DFT results

Compound, Symmetry, System, Functional, Density of states within about 0.4 eV of the Fermi level [states/eV per atom]
Pd₅AuIn₃, P6₃/mcm, under 2.5 GPa, DFT (PBEsol), 0.356